Compound; Symmetry; System; Method; Remark; Theoretical band gap [eV]
K2TiRuC6; Fm-3m; on the lattice of K2TiRuO6; PBEsol+SOC; -; 0.0
Ba2AgP; R3m, #160; -; hybrid DFT (HSE06); -; 1.2
SnBi2Se2Te2; R3m, #160; +0.8% biaxial strain in the (0001) plane; B3LYP+SOC; doubtful: the k-points may have missed a band edge, or a crossing of bands; 0.3
CaMg2In2N4; Cm, #8; -; evGW0@r2SCAN; -; 1.6
RbKAuAs; P21/m; on the lattice of RbKAgAs; optB86b-vdW; -; 1.1
Cd2Zn2S3Se; Cmm2, #35; +3.6% uniaxial strain along [010], other dimensions held; DFT (PBEsol); -; 1.0
PbSi5; C2/m; -; ωB97X; -; 4.6
YBiO2I2; P4mm, #99; +1% biaxial strain in the (001) plane; rVV10; -; 1.6
Ta2VCo3; R-3m, #166; -; hybrid DFT (HSE06); -; 0.0
Zr6CO5; P4/mmm, #123; -; hybrid DFT (HSE06); -; 0.0
ZrInSeS; R3m, #160; -; BEEF-vdW; -; 0.0
AlGaV2O8; C2/m; -; HSE12; -; 5.3
K2NaYI6; R3, #146; -; evGW0@PBEsol; -; 6.0
InAl2BN4; P-42m; at 10 GPa; hybrid DFT (HSE06); -; 3.6
Sr2Fe2OS2Cl2; I4/mmm, #139; +1% uniaxial strain along [001]; v2-sregTM; -; 0.0
YSeI; Pmmn, #59; -1% biaxial strain in the (001) plane; rVV10; -; 2.0